Calculated properties

When a tin atom occupying an indium lattice site (site 1 of 2) in orthorhombic Sc2InN3 (space group Amm2) (1 in 4) is calculated with MACE-MPA-0 (machine-learned potential), the substitutional energy is 0.23 eV.

We ran vdW-DF-cx on a boron atom occupying a carbon lattice site in orthorhombic SiCO4 (space group C2221) (1 in 4) (remark: doubtful: it includes the strain energy of another functional's geometry) and found that its substitutional energy is -2.11 eV.

We ran DFT (r2SCAN) on a cadmium atom occupying an aluminum lattice site (next to 4 Cu and 4 Ir) in tetragonal Al3CuCoIr (space group P4mm) (1 in 12) and found that its substitutional energy is 1.73 eV.

When a lanthanum atom occupying a strontium lattice site in cubic ordered Ba0.75Sr0.25S (space group Pm-3m) (1 in 4) is calculated with revPBE (remark: doubtful), the substitutional energy is 0.90 eV.

When a silver atom occupying a zinc lattice site (site 2 of 5) in trigonal Zn5CdO6 (space group P3m1) (1 in 20) is calculated with optB88-vdW (remark: doubtful: it includes the strain energy of another functional's geometry), the substitutional energy is 3.79 eV.

When an arsenic atom occupying a silicon lattice site in tetragonal Cu2LaSi2 (space group I4/mmm) (1 in 10) is calculated with DFT (PBEsol), the substitutional energy is -0.29 eV.

We ran r²SCAN+SOC on a palladium atom occupying a copper lattice site in hexagonal CuCaP (space group P63/mmc) (1 in 8) (remark: doubtful: it includes the strain energy of another functional's geometry) and found that its substitutional energy is -0.49 eV.

We ran SCAN on a phosphorus atom occupying a silicon lattice site (site 1 of 3) in tetragonal ordered Ge0.1Si0.9 (space group I-4) (1 in 27) (remark: doubtful: it includes the strain energy of another functional's geometry) and found that its substitutional energy is 0.28 eV.

We ran SevenNet-l3i5 (machine-learned potential) on Co substituting for Mn in MnB2 (space group P6/mmm) (1 in 8) (remark: not the ground state) and found that its substitutional energy is 0.65 eV.

When Sb substituting for Ge (4-fold site) in Ge2SiN4 (space group R3m) (1 in 8) is calculated with DFT (PBEsol), the substitutional energy is 3.33 eV.

We ran PET-OMAD-S (machine-learned potential) on an indium atom occupying a silicon lattice site (site 1 of 8) in monoclinic Si8C7Ge (space group Pm) (1 in 16) and found that its substitutional energy is 1.98 eV.

When a tellurium atom occupying a selenium lattice site in hexagonal tantalum(IV) selenide (TaSe2) (space group P63/mmc) (1 in 16) is calculated with PET-MAD-S 1.6 (machine-learned potential) (remark: doubtful: it includes the strain energy of another functional's geometry), the substitutional energy is 0.73 eV.